Simulation summary

When C14H20ClIrN2S (P-1) is calculated with r2SCAN+rVV10 shifted to the HSE06 gap, the refractive index at 589 nm (at 20° from a) is 1.76, the refractive index at 589 nm (at 26° from b) is 1.95 and the refractive index at 589 nm (at 34° from c) is 2.13.